First-principles data

Crystal  Symmetry  System  Theory  Remark  Result
rock-salt PbSe  Fm-3m  (100) surface  r2SCAN+rVV10  -  specific surface energy 0.38 J/m2
SrBiO3  P21/c  -  the Bethe-Salpeter equation for an X-ray absorption spectrum (on r2SCAN's bands)  at one of O's 3 sites  BSE absorption cross-section at the first O K-edge peak 1.34 Mb
Ca<sub>2</sub>ZrO<sub>4</sub>  Pbca, #61  temperature: 300  r2SCAN meta-GGA  -  largest eigenvalue of κ<sub>lat</sub> (r2SCAN, phonon BTE, T = 300 K) 5.21 W/mK; direction-averaged phonon thermal conductivity of the isotopically pure crystal at 300 K from the Boltzmann transport equation with r2SCAN 4.81 W/mK; fractional four-phonon contribution to the inverse lifetime of heat-carrying phonons at 300 K from Boltzmann transport theory at the r2SCAN level 8.1 %; phonon mean free path at 50% cumulative lattice thermal conductivity at 300 K (BTE, r2SCAN) 24.6 nm; r2SCAN phonon thermal conductivity in the a direction at 300 K from Boltzmann transport theory 5.21 W/mK; BTE-calculated b-direction phonon thermal conductivity κ<sub>ph</sub> at 300 K in r2SCAN 4.51 W/mK
ScNiGe  Pnma, #62  -  r2SCAN+rVV10  -  total magnetic moment per atom 0.00 μB/atom
ZrNb4C4  I4/m  -  r2SCAN meta-GGA  -  volume per atom 12.8 Å³ per atom
Rb<sub>4</sub>P<sub>2</sub>Se<sub>9</sub>  C2/c, #15  (11-2) slab  r2SCAN+rVV10  may be polar  specific surface energy 0.29 J/m2
Sc3Cu  Pnma  (121) surface  r2SCAN meta-GGA  -  workfunction 3.39 eV
Sc<sub>2</sub>HfN<sub>2</sub>  Immm, #71  -  Ziman's formula (on r2SCAN's electron-phonon coupling, with PBEsol's spin-orbit correction)  -  temperature coefficient of the phonon-limited resistivity at 300 K (r2SCAN, with any spin-orbit correction) 0.445 % per K
Sr<sub>2</sub>Hf<sub>7</sub>O<sub>16</sub>  R-3, #148  -  r2SCAN meta-GGA  -  r2SCAN phonon thermal conductivity in the a direction at 300 K from Boltzmann transport theory 5.45 W/mK; BTE-calculated b-direction phonon thermal conductivity κ<sub>ph</sub> at 300 K in r2SCAN 5.45 W/mK; c-axis lattice thermal conductivity at 300 K from the Boltzmann transport equation with r2SCAN 6.63 W/mK; phonon mean free path at 50% cumulative lattice thermal conductivity at 300 K (BTE, r2SCAN) 43.0 nm; direction-averaged phonon thermal conductivity of the isotopically pure crystal at 300 K from the Boltzmann transport equation with r2SCAN 5.85 W/mK; fractional four-phonon contribution to the inverse lifetime of heat-carrying phonons at 300 K from Boltzmann transport theory at the r2SCAN level 4.5 %
Mg<sub>3</sub>SeS<sub>2</sub>  P-3m1, #164  -  r2SCAN meta-GGA  -  total magnetic moment per atom 0.00 μB/atom
Te<sub>2</sub>SeO<sub>7</sub>  Pmn2<sub>1</sub>, #31  -  r2SCAN+rVV10  -  total magnetic moment per atom 0.00 μB/atom
La<sub>3</sub>NiAu<sub>3</sub>  R3, #146  spin-restricted  r2SCAN+rVV10  -  density ρ 10.43 g/cc; E<sub>coh</sub> per atom 4.82 eV per atom; DOS at the Fermi level 0.796 per eV per atom
Pr4GaSe3  R-3m  spin-orbit: if heavy  isotropic Eliashberg theory in r2SCAN  -  isotropic Eliashberg T<sub>c</sub> (r2SCAN, SOC-corrected where applicable) 1.0 K
Ni<sub>2</sub>HfSb  P6<sub>3</sub>/mmc, #194  (10-12) slab, spin-restricted  r2SCAN meta-GGA  -  specific surface energy 1.64 J/m2
ordered CuIn<sub>0.5</sub>Al<sub>0.5</sub>O<sub>2</sub>  P-3m1, #164  -  strained cells' stresses (r2SCAN)  -  AMSET input longitudinal modulus 227 GPa
MnCuAl<sub>2</sub>  P4/mmm, #123  -  r2SCAN meta-GGA  -  heat of formation -0.28 eV per atom
NdB  Cmcm, #63  -  time-dependent r2SCAN  -  energy of the dominant peak in the electron energy-loss spectrum from time-dependent DFT 14.2 eV
Ce<sub>2</sub>Si<sub>2</sub>O<sub>7</sub> (cerium pyrosilicate)  P2<sub>1</sub>/c, #14  -  r2SCAN meta-GGA  -  B<sub>0</sub> 86 GPa
Ba(O<sub>2</sub>)<sub>2</sub> (barium superoxide)  C2/c, #15  -  r2SCAN, with independent particles  -  248 nm k value of the film 0.31; thin-film refractive index (n) at λ = 248 nm 1.94
chalcopyrite ZnGeP2  I-42d  -  r2SCAN meta-GGA  -  largest eigenvalue of κ<sub>lat</sub> (r2SCAN, phonon BTE, T = 300 K) 41.68 W/mK; r2SCAN isotope effect P = (κ<sub>pure</sub> − κ<sub>nat</sub>)/κ<sub>nat</sub> on the lattice thermal conductivity at 300 K 8.7 %
Sc<sub>3</sub>Sb<sub>2</sub>S  P-3m1, #164  -  r2SCAN+rVV10  -  principal EFG component V<sub>zz</sub> at Sb -1.00 10²¹ V/m²; antimony quadrupole asymmetry parameter 0.00; highest nuclear quadrupole resonance frequency of ¹²¹Sb 4.00 MHz
La<sub>3</sub>Bi<sub>2</sub>Te  C2/m, #12  -  r2SCAN meta-GGA  -  electrical resistivity of a square nanowire 8 nm wide at 300 K (r2SCAN) 64.7 μΩ cm
LaPdCd  P-62m, #189  -  r2SCAN meta-GGA  -  avg. imaginary dielectric constant from band-to-band transitions (800–2500 nm) 36.3; mean absorption cross section per unit volume of a small sphere in water at wavelengths from 700 to 1350 nm 6.3 μm² per μm³; mean absorption cross section per unit volume of a small sphere in water at wavelengths from 400 to 700 nm 22.4 μm² per μm³
NbIrGe  Pnma, #62  -  r2SCAN meta-GGA  -  heat of formation -0.59 eV per atom